Computed values

formula	case	theory	IP [eV]
CdS	(110) film, about 10 Å thick, with Te for the outermost S	DFT (PBE)	4.88